First-principles data

| formula | system | method | remark | result |
|---|---|---|---|---|
| isolated slab with 6 metal-atom layers built from bulk ferroelectric Pca21 HfO₂ in the (001) orientation | ε_biaxial = -1.5%, 1 OH⁻(ads) on P+ and 1 H⁺(ads) on P− per cell of area 25 Å², polar axis ∥ [001] | r²SCAN+rVV10 | not checked against measurements | layer-resolved ECoN, cation layer 1 from the positive (P+) polar surface 5.6; layer-resolved ECoN, cation layer 2 from the positive (P+) polar surface 6.8; layer-resolved ECoN, cation layer 3 from the positive (P+) polar surface 6.8; layer-resolved ECoN, cation layer 4 from the positive (P+) polar surface 6.8; layer-resolved ECoN, cation layer 5 from the positive (P+) polar surface 6.7; layer-resolved ECoN, cation layer 6 from the positive (P+) polar surface 5.8 |
| unsupported ultrathin film of rutile-phase TiO₂ (P42/mnm) consisting of 6 cation planes parallel to (101) | 2×1 cell, with 2 × (O replaced by 2 F) on each face per 50 Å² cell | r²SCAN+rVV10 | not checked against measurements | layer-resolved ECoN averaged over both slab faces, cation layer 1 from the surface 4.7; layer-resolved ECoN averaged over both slab faces, cation layer 2 from the surface 5.7; layer-resolved ECoN averaged over both slab faces, cation layer 3 from the surface 5.9 |
| a free-standing (101) film of 2 cation layers cut from tetragonal (P42/nmc) ZrO2 | indexed on a 3.6 × 3.6 × 5.2 Å cell, bare | r²SCAN+rVV10 | not checked against measurements | layer-resolved ECoN averaged over both slab faces, cation layer 1 from the surface 6.3 |
| a free-standing (011) film of 8 cation layers cut from polar orthorhombic (Pca21) Hf0.5Zr0.5O2 | polar axis c, Hf and Zr in alternate planes, 1×2 cell, with 3 × (F⁻ added on the positive face and O replaced by F on the negative face) per 75 Å² cell | r²SCAN+rVV10 | not checked against measurements | layer-resolved ECoN, cation layer 1 from the positive (P+) polar surface 5.5; layer-resolved ECoN, cation layer 2 from the positive (P+) polar surface 6.7; layer-resolved ECoN, cation layer 3 from the positive (P+) polar surface 6.8; layer-resolved ECoN, cation layer 4 from the positive (P+) polar surface 7.0; layer-resolved ECoN, cation layer 5 from the positive (P+) polar surface 6.9; layer-resolved ECoN, cation layer 6 from the positive (P+) polar surface 6.6 |
| free-standing wurtzite (P6_3mc) AlN(0001) slab with 6 cation layers | 2×2 supercell, 2 NH₂⁻ adsorbed on the positive surface and as many H⁺ on the negative surface per 33 Å² cell | r²SCAN+rVV10 | not checked against measurements | layer-resolved ECoN, cation layer 1 from the positive (P+) polar surface 3.7; layer-resolved ECoN, cation layer 2 from the positive (P+) polar surface 3.8; layer-resolved ECoN, cation layer 3 from the positive (P+) polar surface 3.8; layer-resolved ECoN, cation layer 4 from the positive (P+) polar surface 3.9; layer-resolved ECoN, cation layer 5 from the positive (P+) polar surface 3.9; layer-resolved ECoN, cation layer 6 from the positive (P+) polar surface 3.8 |
| free-standing (110) film of 7 cation layers cut from zinc blende (F-43m) GaN | indexed with a = 4.5 Å, b = 4.5 Å, c = 4.5 Å, no adsorbates | r²SCAN+rVV10 | not checked against measurements | layer-resolved ECoN averaged over both slab faces, cation layer 1 from the surface 3.0; layer-resolved ECoN averaged over both slab faces, cation layer 2 from the surface 4.0; layer-resolved ECoN averaged over both slab faces, cation layer 3 from the surface 4.0; layer-resolved ECoN averaged over both slab faces, cation layer 4 from the surface 4.0 |
| free-standing (01-11) film of 6 cation layers cut from hexagonal (P-3m1) La2O3 | 3.9 × 3.9 × 6.1 Å cell setting, 2×1 lateral supercell, uptake of 1 NH₃ per 55 Å² of each surface | r²SCAN+rVV10 | not checked against measurements | layer-resolved ECoN averaged over both slab faces, cation layer 1 from the surface 5.6; layer-resolved ECoN averaged over both slab faces, cation layer 2 from the surface 6.0; layer-resolved ECoN averaged over both slab faces, cation layer 3 from the surface 5.9 |
| free-standing α-Al₂O₃(101̄0) slab (corundum, R3̄c) with 12 cation layers | indexed in a 4.8 × 4.8 × 13.0 Å basis, double-sided HCl adsorption, 3 per side per 62 Å² cell | r²SCAN+rVV10 | not checked against measurements | layer-resolved ECoN averaged over both slab faces, cation layer 1 from the surface 4.5; layer-resolved ECoN averaged over both slab faces, cation layer 2 from the surface 5.7; layer-resolved ECoN averaged over both slab faces, cation layer 3 from the surface 5.8; layer-resolved ECoN averaged over both slab faces, cation layer 4 from the surface 5.8; layer-resolved ECoN averaged over both slab faces, cation layer 5 from the surface 5.8; layer-resolved ECoN averaged over both slab faces, cation layer 6 from the surface 5.8 |